Simulation summary

W (tungsten) (space group Pm-3n), interstitial chlorine diffusion, P_HCl = P_H2 = 1 bar, hypothetical dilute solution with compound formation suppressed
functional: RPBE + harmonic transition-state theory on rescaled r2SCAN geometries and vibrations
remark: not checked against measurements
log10 P (permeability in atoms/m/s, T = 100 °C): -95.4
log10 P (permeability in atoms/m/s, T = 400 °C): -45.2
log10 P (permeability in atoms/m/s, T = 800 °C): -21.8

RuSi (ruthenium monosilicide) (space group Pm-3m), interstitial bromine diffusion, via kick-out of Si by Br, p(Br2) = 1 bar, assuming the dilute limit and no compound formation
functional: r2SCAN + harmonic transition-state theory
remark: not checked against measurements; the small cell strains the interstitial, raising its energy; the small cell strains the saddle, raising its energy; one saddle of the network is mostly a move of host atoms, with an assumed prefactor; the barrier differs much at the rougher settings that chose the path
log10 P (permeability in atoms/m/s, T = 100 °C): -145.7
log10 P (permeability in atoms/m/s, T = 400 °C): -72.9
log10 P (permeability in atoms/m/s, T = 800 °C): -39.1

Ta (tantalum) (space group P42/mnm), interstitial hydrogen diffusion, over-barrier hopping only, fastest axis, only slightly anisotropic, in H2 at 1 bar, treated as a dilute solid solution with no compound precipitating
functional: r2SCAN+rVV10 + harmonic transition-state theory on rescaled r2SCAN geometries and vibrations
remark: the same calculation in r2SCAN missed its lab check on activation energies; beyond the dilute limit, so only a formal value
log10 P (permeability in atoms/m/s, T = 100 °C): 20.6
log10 P (permeability in atoms/m/s, T = 400 °C): 19.8
log10 P (permeability in atoms/m/s, T = 800 °C): 19.4

TiAl (space group P4/mmm), Br migration by the interstitial mechanism, in the fastest direction, along [001], under 1 bar each of HBr and H2, as if the solution stayed dilute and no compound formed
functional: RPBE + harmonic transition-state theory on rescaled r2SCAN geometries and vibrations
remark: not checked against measurements; run without spin, though r2SCAN would give the crystal moments
log10 P (permeability in atoms/m/s, T = 100 °C): -64.6
log10 P (permeability in atoms/m/s, T = 400 °C): -28.1
log10 P (permeability in atoms/m/s, T = 800 °C): -11.1

ZrSi2 (zirconium disilicide) (space group Cmcm), interstitial oxygen diffusion, H2O/H2 atmosphere with 1 bar of each gas, along the fastest direction [100], extrapolated from the dilute regime assuming no compound forms
functional: r2SCAN + harmonic transition-state theory
remark: not checked against measurements; an unconverged hop may be higher
log10 P (permeability in atoms/m/s, T = 100 °C): -1.7
log10 P (permeability in atoms/m/s, T = 400 °C): 8.1
log10 P (permeability in atoms/m/s, T = 800 °C): 12.8

TaN (tantalum nitride) (space group P-62m), interstitial oxygen diffusion, kick-out of N by O, fastest direction within the (001) plane, 1 bar each of H2O and H2, dilute limit, no compound formation
functional: PBEsol + harmonic transition-state theory on rescaled r2SCAN geometries and vibrations
remark: not checked against measurements; a lower path may have been missed
log10 P (permeability in atoms/m/s, T = 100 °C): -47.0
log10 P (permeability in atoms/m/s, T = 400 °C): -16.6
log10 P (permeability in atoms/m/s, T = 800 °C): -2.4

WC (tungsten carbide) (space group P-6m2), interstitial fluorine diffusion, kick-out path with F replacing lattice C, fastest axis [001], F2 pressure of 1 bar, dilute limit, compound formation neglected
functional: r2SCAN + harmonic transition-state theory
remark: not checked against measurements; a lower path may have been missed
log10 P (permeability in atoms/m/s, T = 100 °C): -62.5
log10 P (permeability in atoms/m/s, T = 400 °C): -26.5
log10 P (permeability in atoms/m/s, T = 800 °C): -9.7

Ta2N (ditantalum nitride) (space group P-31m), interstitial sulfur diffusion, resting configuration: S substituting for N, displaced N atom pushed off its site, maximum-diffusivity direction within the (001) plane, P_H2S = P_H2 = 1 bar, dilute solution assumed, no compound formed
functional: RPBE + harmonic transition-state theory on rescaled r2SCAN geometries and vibrations
remark: not checked against measurements; the lowest interstitial has a host atom off its site, which may take a high barrier to reach; in the undisturbed crystal it would dissolve less, bind to vacancies more strongly and perhaps move faster; one saddle of the network is mostly a move of host atoms, with an assumed prefactor; reaching this path from the most stable site may cost more
log10 P (permeability in atoms/m/s, T = 100 °C): -47.1
log10 P (permeability in atoms/m/s, T = 400 °C): -17.5
log10 P (permeability in atoms/m/s, T = 800 °C): -3.6